When Ti3RhMnCo [I4/mmm, tetragonal] is calculated with MACE-MPA-0 (machine-learned potential), the transverse wave speed c_T in a polycrystalline solid is 2.981 km/s and the elastic-constant Debye temperature T_D is 415.9 K.

When TeSe5 [C2, monoclinic] is calculated with DFT-LDA, the transverse wave speed c_T in a polycrystalline solid is 2.015 km/s and the elastic-constant Debye temperature T_D is 229.8 K.

We ran DFT (PBEsol) on KLiTe [Pnma, orthorhombic] and found that its transverse wave speed c_T in a polycrystalline solid is 2.082 km/s and its elastic-constant Debye temperature T_D is 225.7 K.

We ran DFT (PBEsol) on Sr9PN5 [Cm, monoclinic] and found that its transverse wave speed c_T in a polycrystalline solid is 2.058 km/s and its elastic-constant Debye temperature T_D is 242.3 K.

We ran HISS+SOC on barium yttrium oxide [Fd-3m, cubic] and found that its transverse wave speed c_T in a polycrystalline solid is 2.717 km/s and its elastic-constant Debye temperature T_D is 351.0 K.

When ordered CaZn0.25Hg0.75As [P1, triclinic] is calculated with PET-MAD-S 1.6+D3(BJ) (machine-learned potential), the transverse wave speed c_T in a polycrystalline solid is 1.871 km/s and the elastic-constant Debye temperature T_D is 214.8 K.

When GeSi5C6 [C222] is calculated with r2SCAN meta-GGA, the transverse wave speed c_T in a polycrystalline solid is 7.253 km/s and the elastic-constant Debye temperature T_D is 1081 K.

When PtRh3Cu2Al6 [I4mm, tetragonal] is calculated with DFT (PBEsol), the transverse wave speed c_T in a polycrystalline solid is 2.944 km/s and the elastic-constant Debye temperature T_D is 415.0 K.

We ran DFT (PBEsol) on ordered Ag2Te0.25Se0.75 [P1, triclinic] and found that its transverse wave speed c_T in a polycrystalline solid is 1.305 km/s and its elastic-constant Debye temperature T_D is 162.5 K.

We ran DFT (PBEsol) on Cr3Co4Zn [R-3m, rhombohedral] and found that its transverse wave speed c_T in a polycrystalline solid is 3.276 km/s and its elastic-constant Debye temperature T_D is 490.7 K.

We ran DFT (PBEsol) on ordered In2Sb0.5P0.5Bi [I-4, tetragonal] and found that its transverse wave speed c_T in a polycrystalline solid is 1.721 km/s and its elastic-constant Debye temperature T_D is 177.8 K.

When ordered HgSi0.75Ge0.25Te [P3m1, trigonal] is calculated with rVV10, the transverse wave speed c_T in a polycrystalline solid is 1.097 km/s and the elastic-constant Debye temperature T_D is 118.4 K.